Simulation summary

We ran r²SCAN on AsSb3Sc6Se2 (C2/m) and found that its C_abs/V of a small sphere in water (400–700 nm) is 13 μm²/μm³ and its C_abs/V of a small sphere in water (700–1350 nm) is 7.9 μm²/μm³. We ran r²SCAN on Al3Mo2V2 (R-3m) and found that its C_abs/V of a small sphere in water (400–700 nm) is 11 μm²/μm³ and its C_abs/V of a small sphere in water (700–1350 nm) is 3.7 μm²/μm³. When AgMgSe2 (P4/mmm) is calculated with r²SCAN, the C_abs/V of a small sphere in water (400–700 nm) is 24 μm²/μm³ and the C_abs/V of a small sphere in water (700–1350 nm) is 23 μm²/μm³. When La2NiIr3 (R-3m) is calculated with r²SCAN, the C_abs/V of a small sphere in water (400–700 nm) is 14 μm²/μm³ and the C_abs/V of a small sphere in water (700–1350 nm) is 3.0 μm²/μm³. We ran r²SCAN on SrPd4In8 (I4/mmm) and found that its C_abs/V of a small sphere in water (400–700 nm) is 16 μm²/μm³ and its C_abs/V of a small sphere in water (700–1350 nm) is 4.1 μm²/μm³. We ran r²SCAN on Cu3LaPd2 (P6/mmm) and found that its C_abs/V of a small sphere in water (400–700 nm) is 18 μm²/μm³ and its C_abs/V of a small sphere in water (700–1350 nm) is 5.2 μm²/μm³. When Ag4Al3Sr2 (Fmmm) is calculated with r²SCAN, the C_abs/V of a small sphere in water (400–700 nm) is 21 μm²/μm³ and the C_abs/V of a small sphere in water (700–1350 nm) is 4.8 μm²/μm³. When AuGe3Sr2Zn4 (P-4m2) is calculated with r²SCAN, the C_abs/V of a small sphere in water (400–700 nm) is 13 μm²/μm³ and the C_abs/V of a small sphere in water (700–1350 nm) is 7.9 μm²/μm³. When Mg3Rh4Th (R-3m) is calculated with r²SCAN, the C_abs/V of a small sphere in water (400–700 nm) is 13 μm²/μm³ and the C_abs/V of a small sphere in water (700–1350 nm) is 4.5 μm²/μm³. We ran r²SCAN on FeMnSbTi (F-43m) and found that its C_abs/V of a small sphere in water (400–700 nm) is 14 μm²/μm³ and its C_abs/V of a small sphere in water (700–1350 nm) is 4.0 μm²/μm³. When Y2Ru (I4/mmm) is calculated with r²SCAN+rVV10, the C_abs/V of a small sphere in water (400–700 nm) is 18 μm²/μm³ and the C_abs/V of a small sphere in water (700–1350 nm) is 5.5 μm²/μm³. When Mg4N8Ta3Ti (R-3m) is calculated with r²SCAN, the C_abs/V of a small sphere in water (400–700 nm) is 6.2 μm²/μm³ and the C_abs/V of a small sphere in water (700–1350 nm) is 23 μm²/μm³. When HfPd2Sn (Pmmn) is calculated with r²SCAN, the C_abs/V of a small sphere in water (400–700 nm) is 13 μm²/μm³ and the C_abs/V of a small sphere in water (700–1350 nm) is 4.4 μm²/μm³. When AlHfIrRh (F-43m) is calculated with r²SCAN, the C_abs/V of a small sphere in water (400–700 nm) is 13 μm²/μm³ and the C_abs/V of a small sphere in water (700–1350 nm) is 7.6 μm²/μm³. When AsB2Ni6 (Immm) is calculated with r²SCAN, the C_abs/V of a small sphere in water (400–700 nm) is 20 μm²/μm³ and the C_abs/V of a small sphere in water (700–1350 nm) is 5.4 μm²/μm³. We ran r²SCAN on Cu2HfIn2Rh2Zr (P-4m2) and found that its C_abs/V of a small sphere in water (400–700 nm) is 13 μm²/μm³ and its C_abs/V of a small sphere in water (700–1350 nm) is 6.3 μm²/μm³.